DFT results

hexagonal GaN, Zn at an interstitial site, neutral defect, directionally averaged by HSE06 (partly with r2SCAN force constants) + T-matrix and Boltzmann transport (remark: the same calculation in r2SCAN missed its lab check) → phononic thermal conductivity at 300 K with 1 × 10¹⁷ defects per cubic centimeter 238 W/mK, lattice component of the thermal conductivity at 300 K with 1 × 10¹⁸ defects per cm³ 232 W/mK, κ<sub>ph</sub> (T = 300 K, n<sub>def</sub> = 1 × 10¹⁹ cm⁻³) 194 W/mK, k<sub>ph</sub> (300 K, defect conc. 1e20 cm⁻³) 102 W/mK, κ<sub>ph</sub> (T = 300 K, n<sub>def</sub> = 1 × 10²¹ cm⁻³) 39.3 W/mK